[DFT-r2SCAN] Ia-3 In2O3 containing 1.9×10²¹ W atoms/cm³ in place of 6.25% of the In atoms, periodic array of neutral dopants, site beside 6 O, at the undoped r2SCAN lattice, site symmetry 2, no spin-orbit coupling (remark: not checked against measurements; another form is close in energy, and other methods may prefer it): VBM energy of the doped crystal relative to the pristine VBM, after alignment at the host cores = -0.131 eV, VBM spectral weight = 87 %, atom-projected weight of W at the valence band edge EV = 0.2 %, VBM exchange splitting ΔEex (minority − majority) = 0.023 eV, ΔEC on doping (host-core aligned) = 0.031 eV, spectral weight PKm(k) of the conduction band edge state = 98 %
[HSE06 on r2SCAN+rVV10 geometries] a bilayer of α-In2Se3 (fourfold side down) in AbBcA BcCaB stacking, sites lettered from the bottom, anions in capitals (remark: not checked against measurements; a layer's own planes slip at some shifts, so it may keep its form only by symmetry): computed E_gap = 0.21 eV
[DFT-r2SCAN] ordered Hf0.5Zr0.5O2 (space group Pc), O vacancy defect adjacent to an O vacancy defect (v_O–v_O), polar orthorhombic phase, Hf and Zr in alternate (001) planes, charge +2, on the O site with 2 Hf at 2.04 to 2.13 Å and 1 Zr at 2.17 Å and the O site with 2 Hf at 2.12 to 2.24 Å and 2 Zr at 2.15 to 2.26 Å, atom: O with 2 Hf at 2.09 to 2.72 Å and 2 Zr at 2.12 to 2.30 Å, 2.3 Å from the defect (remark: the vacancy's electrons may be shared out unevenly): net Bader charge on O in the ground state = -1.37 e, Δq_Bader(O) relative to the pristine bulk = -0.05 e
[RPBE//rev-vdW-DF2] Al–I bond cleavage in Al(N(CH3)2)I2* yielding Al(N(CH3)2)I* and I* on the Al/Sc termination of Al3Sc(111): forward activation barrier from the adsorbed reactant = 0.12 eV, transition-state energy relative to the gas-phase reactant = -0.84 eV
[PBE0-D3(BJ)//ωB97X-D3(BJ)] gaseous InPhCl2, name: dichloro(phenyl)indium (remark: not checked against measurements): IE_v = 9.60 eV, ionization energy (adiabatic) = 9.27 eV, EA_v = 0.52 eV, adiabatic electron affinity (AEA) = 1.73 eV, vertical detachment energy of the anion = 2.74 eV
[rev-vdW-DF2] CH3C(CH3)NH(ads) on Al3Ta(110) with Al termination: minimum adsorbate–surface N–Al distance = 1.98 Å, intra-adsorbate C–C bond length = 1.49 Å, C-N bond length of the adsorbed species = 1.30 Å
[r2SCAN + SOC + Boltzmann transport with a constant mean free path] orthorhombic Pt3Si, r2SCAN structure, axes c < a < b (remark: not checked against measurements): Δρ⊥/ρ0 (orbital, averaged over three axes, Bλ = 100 T·nm) = 3.8 %, Δρ⊥/ρ0 (orbital, averaged over three axes, Bλ = 1000 T·nm) = 97 %, orbital LMR at B × MFP = 100 T nm (mean of three axes) = 1.9 %, orbital LMR at B × MFP = 1000 T nm (mean of three axes) = 27 %
[DFT-PBEsol] rutile TiO2/SnO2 (001) superlattice, 2 and 1 cation planes in turn, stress-free, space group P21/c, the ideal rutile cell's axes a ≤ b (remark: not checked against measurements; the rutile cell can't hold a distortion that may lower it): lattice parameter along the a axis = 4.659 Å, unit-cell dimension b = 4.660 Å, c lattice parameter = 3.033 Å, V per formula unit = 32.92 Å³, maximum lattice angle deviation from 90° = 0.1 deg
[HSE06 on r2SCAN geometries] amorphous In-Ga-Zn oxide (In:Ga:Zn = 3:1:2), O atom (bonded to 1 In, 1 Ga and 2 Zn; 2.78 Å from the defect) at an O vacancy (charge 0; the missing O was bonded to 1 In and 3 Zn; nearest metals In at 1.7 Å, Zn at 2.0 Å, Zn at 2.3 Å, Zn at 2.5 Å and Zn at 3.4 Å) (remark: such values missed their lab check; a learned potential made the glass; it may ionize in a larger cell): ¹⁷O QCC (C_Q) = 2.88 MHz
[ωB97M-V without VV10//ωB97X-D3(BJ)] gaseous MoCl4(PMe3)2, name: tetrachlorobis(trimethylphosphine)molybdenum (remark: not checked against measurements): mean static electronic polarisability = 34.4 Å³
[harmonic transition-state theory on rev-vdW-DF2] Al(N(CH3)3)(ads) → Al(ads) + N(CH3)3(ads) on Cu(111) (remark: this method missed its lab check on barriers): lg(k_fwd/s⁻¹) at 200 °C = 5.4, lg(k_fwd/s⁻¹) at 300 °C = 6.8, lg(k_fwd/s⁻¹) at 400 °C = 7.8, log10(k_rev/s⁻¹) at 300 °C, per site at unit coverages = 10.0
[r2SCAN with HSE06 band edges] Ge, substitutional Gd, with chemical potentials relative to the elements of 0 eV for Gd and 0 eV for Ge (remark: an unsure finite-size correction; not converged with the cell's size; the guest's 4f shell is frozen; not checked against measurements): formation energy at the VBM for charge state +1 = 1.46 eV, formation energy at the VBM for charge state 0 = 1.63 eV
[PBE0-D3(BJ)//ωB97X-D3(BJ)] gaseous C5Me5, name: pentamethylcyclopentadienyl radical (remark: not checked against measurements): IE_v = 6.91 eV, EA_v = 0.98 eV, vertical detachment energy of the anion = 1.40 eV
[rev-vdW-DF2] the reaction Rh(C2H4)2(acac)(g) + 23/4 O2(g) → Rh(s) + 2 C2H4(g) + 5 CO2(g) + 7/2 H2O(g), acac: acetylacetonate (remark: this method missed its lab check, putting depositions too far uphill): ΔEel for the reaction = -23.35 eV, free energy of reaction, ΔGr, at 200 °C and a partial pressure of 1 bar for each gas = -25.87 eV, free energy of reaction, ΔGr, at 300 °C and a partial pressure of 1 bar for each gas = -26.39 eV, free energy of reaction, ΔGr, at 400 °C and a partial pressure of 1 bar for each gas = -26.90 eV
[r2SCAN+rVV10] Si0.5Ge0.5(100)-(2×1), with one F on each dimer atom, etch step (*Si)SiF3 → *SiF + SiF2(g) (SiF2 leaving; once the site has reacted with 2 F2), at the Si that starts bonded to F at 1.56, F at 1.58, F at 1.59 and Si at 2.34 Å, whose 1.59 Å bond breaks, whose 2.34 Å bond breaks, 1.22 nm² cell (remark: this method missed its lab check on desorption; may include the relief of strain in an etched pit; one random arrangement of the alloy): energy of reaction to form the isolated products = 2.49 eV
[rev-vdW-DF2] the reaction cyclo[C(C(C)(CH3))CHCHC(CH)CHCH]* + O* → cyclo[C(C(C)(CH3))CHCHC(C)CHCH]* + OH* on Ru(10-11) (remark: not checked against measurements): reaction energy at infinite separation of the adsorbed species = 0.39 eV